Calculated properties

We ran DFT-r2SCAN on Na2MgH4Se2O10 in P-1, #2 and found that its lattice constant a is 5.531 Å, its unit cell dimension b is 5.920 Å and its lattice constant c is 7.191 Å.

When the point defect P_S (3-fold site) in MgTi4S8 in R-3m, #166 (1 in 32) is calculated with PET-OMat-S (machine-learned potential), the substitutional energy is 1.68 eV.

When the B2PSb (11-20) surface in R3m, #160 (3.5 Å film) is calculated with DFT-HSE06, the ionization energy is 5.84 eV.

We ran DFT-PBEsol on the Pd5Ni7 (100) surface in C2/m, #12 (17.5 Å film) and found that its density of states within about 0.2 eV of the Fermi energy is 1.690 states/eV per atom, its near-EF spin polarization is -78.98 % and its maximum spin magnetic moment on a single atom is 0.850 μB.

When the neutral point defect O_i in Na2YAgI6 in R3, #146 (30-atom cell, from the pure elements) is calculated with vdW-DF2 (remark: doubtful: it includes the strain energy of another functional's geometry), the energy of formation is -0.91 eV.

We ran DFT-HSE06 on the point defect P_O (next to 2 Hf and 1 Nb) in HfNbO4 in P-421m, #113 (1 in 16) (remark: doubtful: the run may have ended in a false, metastable or unconverged electronic or spin state) and found that its substitutional energy is 5.68 eV.

When the La2GeS5 (100) surface in Pbam, #55 (7.7 Å film) is calculated with DFT-r2SCAN, the ionization energy is 6.34 eV.

When Mg2Zr5ScRu4 in I4/mmm, #139 is calculated with rMS-RPBEl, the density of states within about 0.4 eV of the Fermi energy is 0.568 states/eV per atom.